We ran rev-vdW-DF2 on Sn2AsBr in No. 38 (-3% uniaxial strain along [100]) and found that its volume is 27 Å³ per atom.
When ZnSn2CdO4 in No. 44 (at 3 GPa) is calculated with r²SCAN+rVV10, the volume is 15 Å³ per atom.